{"formula": "bond scission in adsorbed C2H2 to give 2 CH* on Ir(100)", "xc": "optB88-vdW//rev-vdW-DF2", "remark": "the same calculation in rev-vdW-DF2 missed its lab check", "activation energy from the adsorbed reactant [eV]": 1.27, "Ea,app (from the gas-phase reactant) [eV]": -2.28}